Calculated properties

silicon (100) surface, 2×1 dimer reconstruction, with one hydrogen atom on each dimer atom, reaction Si-H* + AsH3 → Si-AsH2* + H2, cell footprint 1.18 nm² by optB88-vdW//r2SCAN+rVV10 (remark: r2SCAN+rVV10 missed its lab check on barriers) → reaction barrier from the adsorbed state 1.97 eV, TS energy relative to separated reactants 1.70 eV
methylated a-SiO2 (SiOCH model) with 2.8 Si-CH3 and 1.4 OH per nm², reaction imidazole → N2C3H3* + H* (by N-H scission, opening one of the surface's Si-O bonds), cell footprint 1.45 nm² by HSE06-D3(BJ)//r2SCAN+rVV10 (remark: r2SCAN+rVV10 missed its lab check on barriers; a lower path may exist; one patch of a glass that a learned potential made; the slab may have a lower form) → reaction barrier from the adsorbed state 2.67 eV, TS energy relative to separated reactants 1.54 eV